Crystal & Space group & Case & Method & Remark & Resistivity at 300 K [μΩ cm] \\
\hline
RuCuAl & Fmmm & - & GGA-PBEsol & - & 42 \\
HfN₆Ti₅ & P4/mmm, no. 123 & - & GGA-PBEsol & - & 21 \\
CuPd₂Sc₃ & P4/mmm, no. 123 & - & GGA-PBEsol & - & 17 \\
ordered Hf₀.₇₅Ti₀.₂₅N & P4/mmm, no. 123 & - & r2SCAN meta-GGA & - & 26 \\
BaCaCd2Ag2 & P-3m1 & - & GGA-PBEsol & - & 23 \\
Cu₂HfSc₃ & P4/mmm, no. 123 & - & GGA-PBEsol & - & 43 \\
LaMgPt & P4/nmm, no. 129 & - & r2SCAN meta-GGA & - & 33 \\
Al₂CuIr & Cmme, no. 67 & - & r2SCAN meta-GGA & doubtful & 25 \\
MoSi₂Ta₂ & P4/mbm, no. 127 & - & GGA-PBEsol & - & 45 \\
ordered Ti₀.₂₅Hf₀.₂₅Zr₀.₅ & P4/mmm, no. 123 & - & r2SCAN meta-GGA & - & 42 \\
AlCoLa & C2/m, no. 12 & - & GGA-PBEsol & - & 54 \\
AgIn₅La & P4/mmm, no. 123 & - & r2SCAN meta-GGA & - & 22 \\
WZr₃ & Immm, no. 71 & at the lattice parameters of Ta₃W & GGA-PBEsol & - & 30 \\
Hf₄NiSi & I422, no. 97 & - & GGA-PBEsol & - & 100 \\
Au₃Mg₂Sc₂Zn & P4̄m2, no. 115 & - & r2SCAN meta-GGA & - & 18 \\
NbMo2Ru & Ama2 & - & GGA-PBEsol & doubtful & 81 \\
SrLaN4 & C2 & - & r2SCAN meta-GGA & - & 22 \\
Al₅CuRh₂ & Pm, no. 6 & - & r2SCAN meta-GGA & - & 15 \\
CaCuIrSi₂ & I4̄m2, no. 119 & - & GGA-PBEsol & - & 14 \\
NbSi₂Zr & P2₁/m, no. 11 & - & GGA-PBEsol & - & 33 \\
Ir₇W & Fm3̄m, no. 225 & - & r2SCAN meta-GGA & - & 7 \\
WMoC & P-3m1 & - & r2SCAN meta-GGA & - & 20 \\
In₅LuRu & P4/mmm, no. 123 & - & r2SCAN meta-GGA & - & 21 \\
Pt₂Ru & I4/mmm, no. 139 & - & r2SCAN meta-GGA & - & 11 \\